Computed values

formula	space group	case	theory	Seebeck coefficient at 900 K (doping 1e+18 per cm³) [μV/K]	Seebeck coefficient at 900 K (doping 1e+19 per cm³) [μV/K]	Seebeck coefficient at 900 K (doping 1e+20 per cm³) [μV/K]	Seebeck coefficient at 900 K (doping 1e+21 per cm³) [μV/K]
Nd₄Cu₂O₇	C2/m, no. 12	conduction electrons	HSE06	-600	-404	-232	-130